First-principles data

rev-vdW-DF2 run on AlH3(N(CH3)3) adsorbed on Al/Ir-terminated IrAl(110) precovered with 3.9 Al per nm², 1.02 nm² cell (remark: the surface itself rearranges) finished: shortest bond from adsorbate Al to surface Ir = 2.52 Å, shortest bond from adsorbate Al to surface Al = 2.73 Å, shortest bond from adsorbate H to surface Al = 1.67 Å, Al-N bond length within the adsorbate = 2.11 Å, longest C-N bond length within the adsorbate = 1.49 Å, longest Al-H bond length within the adsorbate = 1.89 Å